[PBEsol] A15 Mo3Ge, In_Mo, 1/24 substitution: near-Fermi-level density of states (DOS, window half-width ≈ 0.4 eV) = 0.535 states/eV per atom
[PBEsol] Zr3Fe2Au(1 0 1) surface (P4/mmm, #123), t_film = 5.9 Å: calculated electronic band gap = 0.00 eV
[r²SCAN] Sr8Ag (I4/mmm), (101) surface, 8.4 Å film: surface energy σ = 0.32 J/m^2
[HSE06] NbRh (P4/mmm), Re substituting for Nb, 1 in 16 (remark: doubtful): ΔE_sub = -0.35 eV
[HSE06] yttrium monocarbide (YC) (C2/m, #12), (0 1 0)-oriented surface, t_film = 7.0 Å: near-Fermi-level density of states (DOS, window half-width ≈ 0.2 eV) = 0.395 states/eV per atom
[BLYP] ordered Ba0.5Ca1.5LaNbO6 (Pm, #6) (remark: doubtful: it includes the strain energy of another functional's geometry): enthalpy of formation = -3.18 eV/atom
[r2SCAN+SOC] blue gold (AuIn2), (3 1 1)-oriented surface, t_film = 11.8 Å: surface energy σ = 0.85 J/m^2
[optPBE-vdW] Ta2WTiC4 (Cmmm, #65), neutral Ta_W, 32 atoms per supercell: near-Fermi-level density of states (DOS, window half-width ≈ 0.4 eV) = 0.331 states/eV per atom
[SevenNet-0 (machine-learned potential)] LaRhPdSbAs (P4/nmm, #129): atomic volume = 21.2 Å³/atom
[PBEsol] MnBe5Te6 (Cm, #8): atomic volume = 23.2 Å³/atom
[HSE06] NbTi2Si2C5 (P3m1, #156), neutral C_Si (site 1 of 2), pure-element reservoirs, 30-atom supercell (remark: doubtful: it includes the strain energy of another functional's geometry): formation energy E_f = 4.62 eV
[rVV10] ordered Zr0.75Ti0.25Te2 (C2/m, #12): near-Fermi-level density of states (DOS, window half-width ≈ 0.4 eV) = 0.405 states/eV per atom
[HSE06] CsAgSnCl6 (P312), (11-20) surface, 10.2 Å film: calculated electronic band gap = 2.69 eV
[SevenNet-l3i5 (machine-learned potential)] karrooite (magnesium dititanate) (Cmcm, #63), Ta_Mg, 1/6 substitution: ΔE_sub = 1.34 eV
[PET-OMat-S (machine-learned potential)] MnHfSb2 (P-3m1, #164) (remark: without LO-TO splitting): highest optical phonon frequency at Γ = 207 cm^-1
[r²SCAN] Pb2Zr3O8 (C2/m, #12): hole effective mass (harmonic mean over directions) = 0.806 mₑ, VRH shear modulus G = 34.05 GPa, Hill Young's modulus EH = 87.96 GPa, Poisson's ratio from the Hill-averaged bulk and shear moduli = 0.292, longitudinal wave speed cL in a polycrystal = 4.222 km s⁻¹, transverse wave speed cT in a polycrystalline solid = 2.290 km s⁻¹
[r²SCAN] TiMo4S8Se2, neutral Ti_Mo (site 2 of 4) in a sheet, 30 atoms per supercell: thickness d from the bottommost to the topmost atom = 3.318 Å, average outward displacement of the defect's nearest neighbors = 0.009 Å, maximum host-atom displacement = 0.096 Å
[HSEsol] SrIrZnO5 (C2/c, #15), neutral Sr_Zn, 32 atoms per supercell: total spin magnetic moment of the cell = 12 μ_B, max. atomic spin moment ms = 1.323 μ_B
[PBEsol] Ta5Ga2Si (Fmmm), neutral Ga-on-Si antisite, 32-atom cell (remark: doubtful: it relaxed to a cell whose proportions differ from the given one's by over 8%): near-Fermi-level density of states (DOS, window half-width ≈ 0.4 eV) = 0.449 states/eV per atom
[r²SCAN] Fe2Pd5 (P-1, #2): lattice constant a = 4.649 Å, b = 6.557 Å, c-axis lattice parameter = 7.093 Å
[HSE06] Cs3KAg2Sb2 (Pm), Pb substituting for Ag, 1 in 8 (remark: doubtful): calculated widest DOS gap near the Fermi level EF = 0.707 eV
[r²SCAN] ordered CdSe0.5Te0.5(0 1 0) surface (Cm, #8), t_film = 6.7 Å: valence band maximum below the vacuum level = 5.80 eV
[MS2] Ba2SnGeO6 (P21): hole effective mass (harmonic mean over directions) = 3.749 mₑ
[PET-MAD-S 1.6 (machine-learned potential)] Sr3In2Sn2 (Immm, #71): bulk modulus = 35 GPa
[r²SCAN] LaPd6Te2 (Cm), neutral Pd-on-Te antisite (5-fold site), 36-atom cell: average outward displacement of the defect's nearest neighbors = -0.001 Å, maximum host-atom displacement = 0.130 Å
[HSE06] TiPdCuIn (F-43m, #216): near-Fermi-level density of states (DOS, window half-width ≈ 0.2 eV) = 0.345 states/eV per atom, mean Fermi velocity ⟨vF⟩ = 4.293 10⁵ m/s
[HISS] Ba2Au3Zn4Ge (P-4m2, #115), neutral Va_Zn (site 2 of 3), 30 atoms per supercell: near-Fermi-level density of states (DOS, window half-width ≈ 0.4 eV) = 0.345 states/eV per atom
[PET-OMat-S (machine-learned potential)] Ag2CuAl2 (Imm2, #44) (remark: doubtful: it relaxed to a cell whose proportions differ from the given one's by over 8%): enthalpy of formation = -0.07 eV/atom
[PBEsol] V12IrRh3 (Fm-3, #202): atomic volume = 13.2 Å³/atom
[MACE-MPA-0 (machine-learned potential)] RhCu4Zn5(1 1 0) surface (P4/mmm, #123), t_film = 6.3 Å (remark: doubtful: the cells may differ in a second way, such as a distortion that only some of them made, so their differences needn't come from the stated change): surface energy σ = 1.08 J/m^2
[vdW-DF3-opt1] bismuth oxysulphide (Bi2O2S) (Pnnm, #58), (0 0 1)-oriented surface, t_film = 5.7 Å: valence band maximum below the vacuum level = 5.10 eV
[LDA] NiCu4Al5(1 1 0) surface (P4/mmm, #123), t_film = 8.3 Å (remark: doubtful: it includes the strain energy of another functional's geometry): surface energy σ = 1.26 J/m^2